Computed values

Crystal  Symmetry  Theory  Result
monoclinic LaAg₂F₆  C2/m, monoclinic  DFT (r2SCAN)  first-neighbor distance r(Ag–F) 2.13 angstrom; first-neighbor distance r(La–F) 2.52 angstrom
monoclinic Er₂CuB₄O₁₀  P2₁/c, monoclinic  r2SCAN+U  first-neighbor distance r(B–O) 1.41 angstrom; first-neighbor distance r(Cu–O) 1.94 angstrom; first-neighbor distance r(Er–O) 2.19 angstrom
monoclinic CsTl₂CrCl₆  P2₁/c, monoclinic  r2SCAN+U+rVV10  first-neighbor distance r(Cr–Cl) 2.36 angstrom; first-neighbor distance r(Tl–Cl) 3.05 angstrom; first-neighbor distance r(Cs–Cl) 3.37 angstrom
tetragonal ScPdAgAu  I4̄m2, tetragonal  DFT (r2SCAN)  first-neighbor distance r(Pd–Au) 2.88 angstrom; first-neighbor distance r(Sc–Ag) 2.88 angstrom
monoclinic CsCdTiCl₆  C2, monoclinic  r2SCAN+U+rVV10  first-neighbor distance r(Ti–Cl) 2.43 angstrom; first-neighbor distance r(Cd–Cl) 2.60 angstrom; first-neighbor distance r(Cs–Cl) 3.42 angstrom
orthorhombic HfCuAl₂  Cmcm, orthorhombic  DFT (r2SCAN)  first-neighbor distance r(Cu–Al) 2.48 angstrom; first-neighbor distance r(Hf–Cu) 2.81 angstrom
tetragonal CaScPt₂Zn  I4̄m2, tetragonal  DFT (r2SCAN)  closest Pt–Pt contact distance 2.63 angstrom; first-neighbor distance r(Pt–Zn) 2.65 angstrom; first-neighbor distance r(Sc–Pt) 2.65 angstrom; first-neighbor distance r(Ca–Pt) 3.18 angstrom
tetragonal LaCo₂GeP  I4mm, tetragonal  DFT (r2SCAN)  first-neighbor distance r(Co–P) 2.23 angstrom; first-neighbor distance r(Co–Ge) 2.35 angstrom; first-neighbor distance r(La–Co) 3.14 angstrom
hexagonal PdAu₆Sn  P6̄m2, hexagonal  DFT (r2SCAN)  closest Au–Au contact distance 2.88 angstrom; first-neighbor distance r(Au–Sn) 2.92 angstrom; first-neighbor distance r(Pd–Au) 2.92 angstrom
monoclinic Tl₂Nb₃Cl₉  C2/m, monoclinic  r2SCAN+rVV10  first-neighbor distance r(Nb–Cl) 2.46 angstrom; first-neighbor distance r(Tl–Cl) 3.05 angstrom
orthorhombic Sc₃Co₆P₅  Pmmn, orthorhombic  DFT (r2SCAN)  first-neighbor distance r(Co–P) 2.17 angstrom; first-neighbor distance r(Sc–P) 2.71 angstrom
rhombohedral Ca₂HgOsO₆  R3, rhombohedral  DFT (r2SCAN)  first-neighbor distance r(Os–O) 1.86 angstrom; first-neighbor distance r(Hg–O) 2.19 angstrom; first-neighbor distance r(Ca–O) 2.29 angstrom
monoclinic Ba₂RhRuO₆  C2/m, monoclinic  DFT (r2SCAN)  first-neighbor distance r(Ru–O) 1.97 angstrom; first-neighbor distance r(Rh–O) 2.05 angstrom; first-neighbor distance r(Ba–O) 2.71 angstrom
monoclinic Ti₃Ni₂Pd₂As₄  Pm, monoclinic  DFT (r2SCAN)  first-neighbor distance r(Ni–As) 2.34 angstrom; first-neighbor distance r(Pd–As) 2.44 angstrom; first-neighbor distance r(Ti–As) 2.49 angstrom
Tl2CdNp3O12  C2/m  r2SCAN+U  first-neighbor distance r(Np–O) 1.87 angstrom; first-neighbor distance r(Cd–O) 2.24 angstrom; first-neighbor distance r(Tl–O) 2.87 angstrom
orthorhombic Ni₉S₈  -  DFT (r2SCAN)  first-neighbor distance r(Ni–S) 2.15 angstrom